Computed values

Calculations on rhombohedral NbNI (R-3m, #166) with r²SCAN+rVV10 yield a net magnetization of 0.00 Bohr magnetons per atom.